NbSnS2Se2 in P-3m1, Sb substituting for Sn, 1 in 4 by rVV10 => average DOS within approximately ±0.4 eV of the Fermi level 0.408 states/eV per atom
AlCu₂Ti in P6₃/mmc, point defect Mn_{Cu}, 1 in 16 by r2SCAN (remark: doubtful: the average over energy may be far from the value at the Fermi level itself, and can even change the other way) => average DOS within approximately ±0.4 eV of the Fermi level 0.471 states/eV per atom
Ir₂Mo₅Nb in P4̄m2, point defect Fe_{Mo} (site 1 of 2), 1 in 20 by PBEsol => average DOS within approximately ±0.4 eV of the Fermi level 1.038 states/eV per atom, spin polarization P close to the Fermi level -4.20 %, net spin magnetisation per cell 1.798 μ_B, largest atomic spin magnetic moment 1.963 μ_B
Ag₈Pd in I4/mmm by r²SCAN+rVV10 => average DOS within approximately ±0.4 eV of the Fermi level 0.215 states/eV per atom